Simulation summary

According to DFT (PBEsol), a (001) film of HfO2 (about 8 Å thick, with S for the outermost O) has an ionization energy of 6.69 eV.

According to DFT (LDA), neutral C at an interstitial site in Be12Pt (I4/mmm, no. 139) (52-atom cell, Pt-rich) (remark: doubtful: it includes the strain energy of another functional's geometry) has a defect formation energy of 3.08 eV.

According to DFT (r2SCAN), Cd2HfZrO6 (R3, no. 146) (remark: doubtful: it includes the strain energy of another functional's geometry) has an E_form of -2.69 eV per atom.

According to PBEsol+D3(BJ), the (11-20) facet of Al5P4As (R3m, no. 160) (7.9 Å film) (remark: doubtful: it includes the strain energy of another functional's geometry) has a surface energy per unit area of 1.18 J/m2.